Calculations on a top Si atom (originally bonded to 4 O) carrying 1 dmae (the surface has 1 H on its O atoms; dmae = 2-dimethylaminoethoxide) on a-SiO2, 1.4 free OH per square nanometre (simulation cell with a 1.45 nm² cross-section parallel to the surface) with r2SCAN+rVV10 (remark: one patch of a glass that a learned potential made; the site is in a strained three-membered ring; the surface is metastable, as it has a lower form) yield a Bader charge of the Si atom of 3.34 e, a total Bader charge of the ligands of -0.76 e, an outward displacement of the Si atom of -0.12 Å, a length of the Si atom's shortest bond to the surface of 1.61 Å and a number of the Si atom's remaining bonds to the surface of 2.